Simulation summary

- AgFRaS in P4/nmm: DFT (PBEsol) lowest optical phonon frequency at Γ (imaginary shown as negative) 47.16 1/cm